Calculated properties

Task: estimate the phonons at Γ and the response to a field (r²SCAN+rVV10) result for AgCd2InSe4 (Pmn21, No. 31) (temperature: 300, carriers: electrons, doping: 19).
Answer: DC dielectric constant specified in the AMSET settings 10.0 and effective polar optical phonon energy 25 meV